DFT results

compound, system, method, remark, result
In-Zn-O in the amorphous phase (In:Zn at. ratio 1:2), "Zn atom (bonded to 4 O at 1.96 to 1.99 Å) (the higher in coupling of 2 such), quenched, defect-free, sample ID 1", LAK on r²SCAN geometries, such values missed their lab check; a learned potential made the glass, ⁶⁷Zn quadrupole coupling constant (C_Q) 18.5 MHz
aqueous cleavage of the Si-Si bond of Si(SiH3)(CH3)(OH)-SiH3 (a cluster model of silicon with carbon) by HF2⁻, "associative attack at 1 molar etchant, with 3 more water molecules included explicitly", LC-ωPBE-D3(BJ)/SMD//B3LYP-D4, this method missed its lab check, "relative Gibbs energy of the post-reaction complex (25 °C, separated reactants as zero) -86.9 kJ mol⁻¹"